r²SCAN predicts that SrCuAl2 [Cmcm] has a nearest neighbours (Cu–Al) of 2.49 Å and a nearest neighbours (Sr–Cu) of 3.20 Å.